Calculated properties

* a-InGaZnO$_4$ model prepared by cooling at 270 K/ps, In atom (with a share of the trapped electrons; neighbours O at 2.12, 2.14 and 2.18 Å; nearest metal In at 2.90 Å; 3.11 Å from the defect) at interstitial H (charge -1; as a hydroxyl; nearest metals Ga at 2.5 Å, Ga at 2.6 Å, Zn at 2.6 Å, In at 2.7 Å and Ga at 2.8 Å): HSE06 ΔSCF on r²SCAN geometries (remark: not checked against measurements; a learned potential made the glass; it may ionize in a larger cell; metals trap two of the electrons, and in HSE06 such forms are almost never as stable as charge +1; includes a lasting rearrangement of the glass; without the cell's charged background, about 0.2 eV higher per unit of positive charge) core-level In 3d binding-energy shift (relative to its element's mean in the defect-free film) -0.63 eV